Computed values

zinc-blende GaP, Cu$_\text{Ga}$ defect, charge 0, spin 1, about C3v symmetry, nucleus: P with 1 Cu at 2.27 Å and 3 Ga at 2.34 Å, 2.27 Å from the atom with the most spin / r²SCAN on HSE06 geometries (remark: sensitive to the k-mesh; rough, as it's sensitive to the k-mesh; the isotropic part lacks core polarization) / A$_{iso}$(³¹P): 1.53 MHz / b(³¹P) (A∥ = a + 2b): -4.93 MHz